DFT results

Formula; Space group; Case; Method; Result
Cd5S2SeTe2; Cm, monoclinic; (010) facet, thickness t = 6.5 Å; DFT (LDA); electron affinity 4.2 eV
intermetallic CoNi4; I4/m, tetragonal; (001) facet, thickness t = 3.5 Å; DFT-PBEsol; surface energy 2.7 J/m2